DFT results

[MoO₂(C₂HO₄)₂(C₂O₄)]2- in aqueous media, distorted octahedral, singlet, ligand bound by 4 carboxyl O, protonated at carboxyl O ×2; ligand, in any protonation state: oxalate by B3LYP-D4/C-PCM with no outer waters → Mo–O(carboxy) bond length, shortest 1.997 Å, max r(Mo–O) for bound carboxyl O 2.249 Å, shortest Mo=O bond length 1.694 Å, d_max(Mo=O) 1.702 Å